r2SCAN gives LiMgPd4Sn2 in R-3m a C_abs/V of a small sphere in water (400–700 nm) of 38 μm²/μm³ and a C_abs/V of a small sphere in water (700–1350 nm) of 1.6 μm²/μm³. r2SCAN gives Sc2Au4Zn3 in C2/m a C_abs/V of a small sphere in water (400–700 nm) of 22 μm²/μm³ and a C_abs/V of a small sphere in water (700–1350 nm) of 4.3 μm²/μm³.